DFT results

magnesium germanium arsenide (I-42d, tetragonal), substitutional silver impurity at the germanium site, 1 in 8
functional: SCAN+rVV10
calculated widest gap near the Fermi level: 0.729 eV
calculated gap between filled and empty levels: 0.000 eV

LaRu2Ge2 (I4/mmm), (100) surface, 6.4 Å film
functional: r2SCAN+SOC
work function: 4.1 eV